r2SCAN meta-GGA gives MgIn$_7$La$_4$Pt$_2$Li$_2$ [P1] ((001) in-plane biaxial strain of -1%) a largest Li–ligand distance in the first coordination shell of 3.408 Å and a strain along the (001) plane normal of 0.859 %.
r2SCAN meta-GGA predicts that LiSc$_2$OsO$_6$ [P2$_1$/c] ((001) in-plane biaxial strain of +0.5%) has a largest Li–ligand distance in the first coordination shell of 2.060 Å and a strain along the (001) plane normal of -0.818 %.
HSE06+D3 gives LiCdI$_3$ [C2/m] (ε_[100] = +0.8%, uniaxial) a largest Li–ligand distance in the first coordination shell of 3.082 Å.
DFT (PBEsol) predicts that LiCrS$_2$ [C2/m] (at 3 GPa) has a largest Li–ligand distance in the first coordination shell of 2.524 Å and a relative volume variation of -3.981 %.
r2SCAN+D3(BJ) predicts that Li$_4$H$_{16}$As$_3$PC$_4$O$_{12}$ [P1] has a largest Li–ligand distance in the first coordination shell of 2.037 Å.
HSE06 hybrid DFT gives Li$_9$BiSb$_2$ [Immm] a largest Li–ligand distance in the first coordination shell of 3.356 Å.